Simulation summary

Q: What does r2SCAN give for a Lu dopant on a Sr site in SrCuO2 (Cmcm) (sublattice concentration 1/8)?
A: The substitution energy is -1.34 eV.